Calculated properties

Crystal & Space group & experimental value & Functional & Result \\
\hline
monoclinic F$_{3}$H$_{5}$Mg$_{2}$Zn$_{2}$ & Cm & - & DFT (PBE) & calculated density 3.216 g cm⁻³; mean nearest-neighbour distance 1.842 Å; lattice parameter along the a axis 6.707 Å; lattice constant b 6.143 Å; length of lattice vector c 6.054 Å; conventional unit cell angle β 92.08 deg \\
hexagonal barium strontium chloride BaSr$_{2}$Cl$_{6}$ & P$\bar{6}$ & - & DFT (PBEsol) & calculated density 3.780 g cm⁻³; mean nearest-neighbour distance 3.014 Å; lattice parameter along the a axis 7.782 Å; length of lattice vector c 4.400 Å; average nearest-neighbor distance around Ba (CN = 9) 3.185 Å; average nearest-neighbor distance around Sr (CN = 9) 3.057 Å \\
cubic Pb$_{4}$STe$_{3}$ & Pm$\bar{3}$m & - & DFT (PBEsol) & calculated density 8.123 g cm⁻³; mean nearest-neighbour distance 3.168 Å; lattice parameter along the a axis 6.335 Å; average nearest-neighbor distance around S (CN = 6) 3.168 Å; average nearest-neighbor distance around Te (CN = 6) 3.168 Å \\
L12 Al$_{3}$Zr & Pm$\bar{3}$m & a = 4.05 Å (L12 (α′, metastable)); Al3Zr (tetragonal, I4/mmm): density = 4.1 g/cm³ & DFT (PBEsol) & calculated density 4.231 g cm⁻³; mean nearest-neighbour distance 2.880 Å; lattice parameter along the a axis 4.073 Å; average nearest-neighbor distance around Zr (CN = 12) 2.880 Å; average nearest-neighbor distance around Al (CN = 12) 2.880 Å \\
Ag6InSn & P4/mmm & - & DFT (PBEsol) & calculated density 10.17 g cm⁻³; mean nearest-neighbour distance 2.932 Å; average nearest-neighbor distance around Ag (CN = 12) 2.940 Å \\
cubic As$_{3}$PSc$_{4}$ & Pm$\bar{3}$m & - & r2SCAN meta-GGA & calculated density 4.483 g cm⁻³; mean nearest-neighbour distance 2.722 Å; lattice parameter along the a axis 5.444 Å; average nearest-neighbor distance around As (CN = 6) 2.722 Å; average nearest-neighbor distance around P (CN = 6) 2.722 Å \\
BaSrSn2O4 & P21 & - & DFT (PBEsol) & calculated density 5.948 g cm⁻³; mean nearest-neighbour distance 2.211 Å; lattice parameter along the a axis 5.163 Å; lattice constant b 10.69 Å; length of lattice vector c 5.329 Å; conventional unit cell angle β 92.71 deg \\
triclinic Se$_{2}$Te & P1 & - & DFT (PBEsol) & calculated density 6.088 g cm⁻³; mean nearest-neighbour distance 2.560 Å; average nearest-neighbor distance around Te (CN = 2) 2.672 Å; average nearest-neighbor distance around Se (CN = 2) 2.588 Å \\
monoclinic scandium gallium indium nitride ScGa$_{3}$In$_{2}$N$_{6}$ & Pm & - & DFT (PBEsol) & calculated density 7.242 g cm⁻³; mean nearest-neighbour distance 2.114 Å; lattice parameter along the a axis 5.465 Å; lattice constant b 3.122 Å; length of lattice vector c 7.630 Å; conventional unit cell angle β 90.33 deg \\
tetragonal AgBr$_{5}$ClCs$_{2}$In & I4mm & - & DFT (PBEsol) & calculated density 4.830 g cm⁻³; mean nearest-neighbour distance 2.880 Å; lattice parameter along the a axis 7.712 Å; length of lattice vector c 10.68 Å; average nearest-neighbor distance around Cl (CN = 2) 2.598 Å; average nearest-neighbor distance around Br (CN = 2) 2.731 Å \\
orthorhombic CdSSeZn & I2$_{1}$2$_{1}$2$_{1}$ & - & DFT (PBEsol) & calculated density 5.110 g cm⁻³; mean nearest-neighbour distance 2.415 Å; lattice parameter along the a axis 5.692 Å; lattice constant b 5.701 Å; length of lattice vector c 11.57 Å; average nearest-neighbor distance around S (CN = 4) 2.431 Å \\
Li3Ga2AlS3O3 & P1 & - & DFT (PBEsol) & calculated density 3.553 g cm⁻³; mean nearest-neighbour distance 2.012 Å; lattice parameter along the a axis 5.350 Å; lattice constant b 5.764 Å; length of lattice vector c 5.859 Å; average nearest-neighbor distance around O (CN = 6) 2.168 Å \\